Computed values

DFT-PBEsol predicts that a P-on-O substitution (next to 2 Pb) in PbK2O3 (space group Cmc21, #36) (1 out of 18) has a total magnetization of the cell of 1 μ_B and a highest spin moment of any atom of 0.449 μ_B.

DFT-HSE06 predicts that GaZnTi (11-20) (space group P-6m2, #187) (8.4 Å thick film) has a theoretical Eg of 0.0 eV.

DFT-r2SCAN gives CuHfSiAs (space group P4/nmm, #129) a volume per atom of 16 Å3/atom.

TM gives a slab model of the (100) surface of GaAg2SrSi (film thickness ~9 Å, plane indexed on the ordered lattice, Au replacing the outermost Ag atoms) a work function φ of 3.5 eV.